r2SCAN+rVV10 gives BaDyCuTe3 (Cmcm) (remark: 4f levels left out) a calculated band gap of 0.71 eV.